1. Cs2Ni2W3O12 [P213], temperature: 200: r2SCAN+U Γ_4ph/Γ_total of heat-carrying phonons at 200 K (r2SCAN+U, BTE) 22.0 %, r2SCAN+U BTE phonon MFP at 50% thermal conductivity accumulation at 200 K 32.3 nm